Computed values

crystal  case  method  remark  shortest S-H···O hydrogen bond length, from adsorbate H to acceptor O [Å]  largest S-C bond length change upon adsorption [Å]  largest S-H bond length change upon adsorption [Å]  largest C-H bond length change upon adsorption [Å]
MeSH adsorbed on amorphous SiO2 with 2.1 OSiMe3 and 2.1 OH per nm²  coverage 0.69 per nm², intact  r2SCAN+rVV10  distant slab atoms move, so it may depend on the cell's size; one small patch, and a learned potential made the glass; the surface is metastable, as it has a lower form  2.08  0.005  0.005  0.003